| crystal | symmetry | method | energy of mixing from Na2S3 and Na2Se3 in the Cmc21 structure [meV/atom] |
|---|---|---|---|
| ordered Na2Se0.5S2.5 | Cm, #8 | PBEsol | -1.766 |